Computed values

- VCr2Si6 [I4/mmm]: r2SCAN shear elastic modulus 170 GPa, Young's modulus (Y) 399 GPa